First-principles data

CH2C surface species on a NiAl(100) slab with aluminum termination
functional: rev-vdW-DF2
shortest C–Al bond length between adsorbate and surface: 1.99 Å
shortest C–Ni bond length between adsorbate and surface: 2.34 Å
adsorbate C–C bond length: 1.52 Å
d(C–H) in the adsorbate: 1.10 Å